DFT results

At the PBE+D3(BJ) level, monoclinic NbWReS6 [Cm] shows a V/N of 17.5 Å³/atom.

According to DFT (PBE), Mo3B2 [P4/mbm] has a V/N of 11.5 Å³/atom.